Simulation summary

When W3ReSe8 (P-6m2) is calculated with PBE+D3(BJ) (remark: doubtful: the average over energy may be far from the value at the Fermi level itself, and can even change the other way), the density of states within about 0.4 eV of the Fermi level is 0.246 states/eV per atom.